{"compound": "Sc₄Bi₄Te₃Se", "space_group": "I4mm, tetragonal", "method": "HSE12s", "remark": "doubtful: it includes the strain energy of another functional's geometry", "mixing enthalpy with respect to P4/nmm ScBiTe and P4/nmm ScBiSe [meV atom⁻¹]": 14.00}
{"compound": "LaScPd₂ (110) surface", "space_group": "P4/mmm, tetragonal", "system": "slab thickness = 9.5 Å", "method": "r²SCAN+SOC", "E_surf [J/m^2]": 0.90}
{"compound": "Hf2ZrNi4As4", "space_group": "I-42m", "method": "MACE-MPA-0+D3(BJ) (machine-learned potential)", "formation energy per atom [eV atom⁻¹]": -0.69}
{"compound": "LaCo₄Al", "space_group": "P-6m2, hexagonal", "system": "Ge dopant on an Al site, 1/6 substitution", "method": "PET-OMat-S (machine-learned potential)", "substitution energy E_sub [eV]": -0.19}
{"compound": "Sr₆ZnBi₂", "space_group": "P-62m, hexagonal", "method": "MACE-MPA-0 (machine-learned potential)", "remark": "without LO-TO splitting", "ω_max(Γ) [cm-1]": 107}
{"compound": "PdSe₂", "space_group": "Pbca, orthorhombic", "system": "Ru dopant on a Pd site, 1/8 substitution", "method": "HSE06 hybrid DFT", "calculated energy separation between the highest filled and lowest empty states [eV]": 0.000}
{"compound": "TiCo2Al5", "space_group": "I4/mmm", "system": "neutral C interstitial, 32-atom cell", "method": "HSE06 hybrid DFT", "average DOS within approximately ±0.4 eV of the Fermi level [states/eV per atom]": 0.233}
{"compound": "MgFe6P4", "space_group": "P-6m2", "method": "HSE06 hybrid DFT", "incompressibility [GPa]": 240}
{"compound": "NiCuZnAl (110) surface", "space_group": "P4mm, tetragonal", "system": "slab thickness = 4.1 Å", "method": "HSE06 hybrid DFT", "calculated energy band gap [eV]": 0.00}
{"compound": "Y2BiO2", "space_group": "I4/mmm", "system": "In substituting for Bi, 1 in 5", "method": "r2SCAN meta-GGA", "unit-cell edge length a [Å]": 3.848, "c-axis lattice parameter [Å]": 13.75, "doped-site bond distance d_avg, averaged over the 20 nearest neighbours [Å]": 3.774, "atomic volume change ΔΩ/Ω_0 [%]": 0.903}
{"compound": "NbRu₃Co₂Al₄ (110) surface", "space_group": "P4mm, tetragonal", "system": "slab thickness = 4.2 Å", "method": "GGA-PBEsol", "work function [eV]": 4.64}
{"compound": "Sc3C2", "space_group": "R-3c", "system": "Lu substituting for Sc, 1 in 18", "method": "HSE06 hybrid DFT", "remark": "doubtful: the cells may differ in a second way, such as a distortion that only some of them made, so their differences needn't come from the stated change", "substitution energy E_sub [eV]": 0.18}
{"compound": "YbCoIn₅", "space_group": "P4/mmm, tetragonal", "system": "neutral In vacancy (11-fold site), 28-atom supercell, elemental reference states", "method": "PET-OMat-S (machine-learned potential)", "formation energy [eV]": 0.90}
{"compound": "GeO₂", "system": "(001) film, ~10 Å thick, outermost O replaced by S", "method": "GGA-PBEsol", "CBM depth below vacuum [eV]": 5.01}
{"compound": "SrPdZnGe2", "space_group": "I-4m2", "system": "neutral Sr interstitial, 25-atom cell", "method": "HSE06 hybrid DFT", "average DOS within approximately ±0.4 eV of the Fermi level [states/eV per atom]": 0.235}
{"compound": "CoCuAl₂ (110) surface", "space_group": "Fm-3m, cubic", "system": "slab thickness = 10.2 Å", "method": "HSE06 hybrid DFT", "average DOS within approximately ±0.2 eV of the Fermi level [states/eV per atom]": 0.410}
{"compound": "Ti₂Co", "space_group": "Fd-3m, cubic", "system": "Mg dopant on a Ti site (6-fold site), 1/16 substitution", "method": "DFT-LDA", "remark": "doubtful: it includes the strain energy of another functional's geometry", "substitution energy E_sub [eV]": 1.11}
{"compound": "SrCa5Se6", "space_group": "P-62m", "method": "MACE-MPA-0 (machine-learned potential)", "incompressibility [GPa]": 46}
{"compound": "Pd₅Zn", "space_group": "C2/m, monoclinic", "method": "r2SCAN meta-GGA", "average DOS within approximately ±0.4 eV of the Fermi level [states/eV per atom]": 1.096, "Voigt–Reuss–Hill shear modulus [GPa]": 47.57, "Young's modulus E in the Hill approximation [GPa]": 130.9, "Poisson's ratio (Voigt–Reuss–Hill average)": 0.376, "polycrystalline P-wave velocity [km/s]": 4.608, "transverse acoustic velocity v_T in polycrystalline form [km/s]": 2.053}
{"compound": "MgHg₃Se₄", "space_group": "P-43m, cubic", "system": "Bi dopant on a Se site, 1/16 substitution", "method": "GGA-PBEsol", "substitution energy E_sub [eV]": 1.93}
{"compound": "MgCd4S5", "space_group": "I-4", "method": "PET-OMat-S (machine-learned potential)", "Voigt–Reuss–Hill shear modulus [GPa]": 18.30, "Young's modulus E in the Hill approximation [GPa]": 49.30, "elastic stiffness c11 [GPa]": 73.51, "elastic stiffness c12 [GPa]": 41.00, "elastic stiffness c13 [GPa]": 46.59, "elastic stiffness c33 [GPa]": 67.89}
{"compound": "Mg3Cd2Zn2O7", "space_group": "Cm", "method": "r2SCAN meta-GGA", "unit-cell edge length a [Å]": 10.98, "lattice parameter b [Å]": 3.306, "c-axis lattice parameter [Å]": 10.04}
{"compound": "Ti₃Rh₂NiGaAl₂", "space_group": "Amm2, orthorhombic", "system": "neutral interstitial N, 27-atom supercell", "method": "r2SCAN meta-GGA", "average DOS within approximately ±0.4 eV of the Fermi level [states/eV per atom]": 0.490}
{"compound": "AuCu₂SbS₄", "space_group": "I-42m, tetragonal", "method": "HSE06 hybrid DFT", "calculated maximum gap around the Fermi energy [eV]": 0.832, "calculated energy separation between the highest filled and lowest empty states [eV]": 0.330}